DFT results

Within PET-OMAD-S (machine-learned potential), a Si-on-P substitution (next to 4 In) in InGaP2 (No. 115) (1-in-12 replacement) is found to have an energy of substitution of 1.53 eV.
Within hybrid DFT (HSE06), a Te-on-I substitution in Li3BrI2 (No. 44) (1-in-18 replacement) is found to have a cell length a of 4.353 Å, a lattice parameter b of 13.27 Å, a lattice parameter c of 6.252 Å, a ⟨d⟩ from the doped site to its 4 NNs of 2.810 Å and a relative change in volume per atom of -0.019 %.
Within HISS, the (11-20) surface of BaAgSi (P63/mmc) (6.6 Å film) is found to have a work function of 2.97 eV.
Within DFT (r2SCAN), a neutral P vacancy (site 4 of 7) in Al6BP7 (No. 160) (56-atom host supercell) (remark: doubtful) is found to have a M_tot per cell of 1 μ_B.
Within DFT (LDA), a (100)-oriented U2Co2Al surface (No. 127) (d_slab = 3.5 Å) is found to have a magnetization M of 0.25 μ_B/atom.
Within PET-OMat-S+D3(BJ) (machine-learned potential), Hg3SSe2 (No. 36) is found to have a mean atomic volume of 28.3 Å3/atom.
A neutral Zr vacancy in Zr2PdNiCu2Ga2 (No. 115) (vs. pure elements, 32 atoms/cell) was studied in DFT (r2SCAN), where its E_f equals 0.73 eV.
Experimentally, WO3 (P21/c) has a formation enthalpy of -201.45 kcal/mol (298 K, yellow form). Within SCAN+rVV10, WO3 (Pbcn) (remark: doubtful: it includes the strain energy of another functional's geometry) is found to have an enthalpy of formation of -2.29 eV per atom.
A Sn-on-vanadium substitution in CoVO4 (No. 12) (1-in-6 replacement) was studied in DD-r2SCANH, where its theoretical largest gap near E_F equals 1.847 eV, its theoretical HOMO-LUMO gap equals 1.847 eV, its M_tot per cell equals 1 μ_B and its highest spin moment of any atom equals 0.662 μ_B.
a (110)-oriented Ti3Rh2Pd surface (No. 123) (d_slab = 8.2 Å) was studied in MACE-MPA-0 (machine-learned potential), where its surface formation energy equals 1.78 J/m².
a (110)-oriented HfZr4Zn surface (No. 123) (d_slab = 6.6 Å) was studied in BEEF-vdW, where its density of states N(E) averaged over approximately E_F ± 0.2 eV equals 1.418 states/eV per atom.
A Zn-on-Li substitution in Li3LaNb4O12 (No. 204) (1-in-6 replacement) was studied in SCAN+rVV10, where its density of states N(E) averaged over approximately E_F ± 0.4 eV equals 0.238 states/eV per atom.
Within HISS, Y2VO5 (No. 15) is found to have a theoretical largest gap near E_F of 4.035 eV, a theoretical HOMO-LUMO gap of 4.035 eV and a highest spin moment of any atom of 0.781 μ_B.
A Ge-on-Si substitution in Li2SiO3 (No. 36) (1-in-6 replacement) was studied in WC, where its theoretical largest gap near E_F equals 4.781 eV and its theoretical HOMO-LUMO gap equals 4.781 eV.
Within AM05, neutral antisite Sc on the vanadium sublattice in ScZnVO4 (No. 74) (vs. pure elements, 28 atoms/cell) (remark: doubtful: it includes the strain energy of another functional's geometry) is found to have an E_f of -3.07 eV.
a (11-20)-oriented Ca2MgS3 surface (No. 164) (d_slab = 9.7 Å) was studied in MS0, where its theoretical minimum direct band gap equals 2.711 eV.
a (100)-oriented Ag2Al surface (No. 15) (d_slab = 10.6 Å) was studied in BEEF-vdW, where its density of states N(E) averaged over approximately E_F ± 0.2 eV equals 0.218 states/eV per atom.
Within TM, Bi3SbSe2Te4 (No. 6) (remark: doubtful: it includes the strain energy of another functional's geometry) is found to have an enthalpy of formation of -0.30 eV per atom.
Mg2ZnO3 (No. 36) was studied in HSEsol, where its theoretical energy gap equals 4.15 eV.
a (001)-oriented GaAlP2 surface (No. 10) (d_slab = 19.4 Å) was studied in DFT (LDA), where its ionisation energy equals 4.85 eV.
Within DFT (r2SCAN), a neutral Pt vacancy (site 1 of 3) in MnPt7 (No. 139) (Mn-rich environment, 32 atoms per supercell) (remark: doubtful) is found to have an E_f of 0.97 eV.
An In-on-Sr substitution in Sr2SnO4 (No. 64) (1-in-8 replacement) was studied in DFT (r2SCAN), where its M_tot per cell equals 1 μ_B and its highest spin moment of any atom equals 0.173 μ_B.
LaRhNiSnSb (No. 129) was studied in SevenNet-l3i5 (machine-learned potential), where its lowest q = 0 optical phonon frequency ν_opt (minus sign if imaginary) equals 53.51 1/cm.
Within DFT (r2SCAN), a (10-10)-oriented Y3Ni2CuAl3 surface (No. 189) (d_slab = 12.1 Å) is found to have an average nearest-neighbor distance of 2.649 Å, a film thickness t from the outermost nuclear positions of 10.76 Å and a shortest nearest-neighbor distance of 2.511 Å.
Within DFT (LDA), the (11-20) surface of Au2Cu2Sn3Bi (P3m1) (4.3 Å film) is found to have a work function of 4.53 eV.
Within DFT-PBEsol, a neutral Bi vacancy in Ba2Bi (No. 139) (Bi-rich environment, 30 atoms per supercell) is found to have an E_f of 3.29 eV.
Within HISS, a (110)-oriented In2AlAs3 surface (No. 20) (d_slab = 5.6 Å) (remark: doubtful: the cells may differ in a second way, such as a distortion that only some of them made, so their differences needn't come from the stated change) is found to have a theoretical minimum direct band gap of 1.275 eV.
Within r2SCAN+SOC, a Br-on-S substitution in TiS (No. 194) (1-in-18 replacement) is found to have an energy of substitution of 2.26 eV.
Within DFT (r2SCAN), a neutral Fe vacancy (site 1 of 3) in Hf2Fe7 (No. 12) (36-atom host supercell) is found to have a density of states N(E) averaged over approximately E_F ± 0.4 eV of 0.652 states/eV per atom, a spin polarization near the Fermi level of -31.85 %, a M_tot per cell of 60.84 μ_B and a highest spin moment of any atom of 2.724 μ_B.
a (110)-oriented MgYScAl surface (No. 216) (d_slab = 5.0 Å) was studied in DFT-PBEsol, where its surface formation energy equals 1.26 J/m².
Within hybrid DFT (HSE06), Li substituting for Ag (5-fold site) in La2Ag3InAl4 (P-4m2) (1 in 12) is found to have a density of states N(E) averaged over approximately E_F ± 0.4 eV of 0.386 states/eV per atom.
Ba3NiRu2Ir3Sb6 (F222) was studied in BEEF-vdW, where its density of states N(E) averaged over approximately E_F ± 0.4 eV equals 0.621 states/eV per atom.